strontium (space group Im-3m), (111) surface plane, film thickness 8.1 Å; WC; E_vac − E_F: 1.00 eV; vs experiment: Sr (Fm-3m): work function 2.74 eV (mean of literature values, surface cleanliness less certain)